Calculated properties

Crystal	Case	Functional	Remark	Overall ESR hyperfine broadening from In, Ga and H nuclei (standard deviation σ) [mT]	Overall ESR hyperfine broadening from In, Ga and H nuclei (standard deviation σ, single dominant nucleus excluded) [mT]	Spin participation number divided by the number of atoms in the cell (N ≈ 170)
amorphous InGaZnO4 of low density (5.53 g/cm³)	O vacancy holding one H (charge 0; as H on metal; the missing O was bonded to 2 In, 1 Ga and 1 Zn; nearest metals Ga at 1.8 Å, In at 2.0 Å, In at 2.5 Å, Zn at 2.6 Å and In at 3.2 Å)	HSE06 on r2SCAN geometries	not checked against measurements; a learned potential made the glass; this form is never the stable one in HSE06	456.9	11.8	0.036